DFT results

| Compound | Symmetry | Theory | Result |
|---|---|---|---|
| KLaP₂S₆ | P2₁/c | r²SCAN | energy separation between the two highest valence bands 0.00 eV |
| Cu2In3Ga9 | Immm | r²SCAN | DOS(E_F) 0.34 per eV per atom |
| BiPtCr2O8 | Cmmm | r²SCAN+U | μ_0M_s 0.44 T; spin polarization at the Fermi level 100 % |
| Rb4Nd3ErO8 | R-3m | r²SCAN shifted to the HSE06 gap | ordinary refractive index at 589 nm 1.91; n (E ∥ c, λ = 589 nm) 1.83 |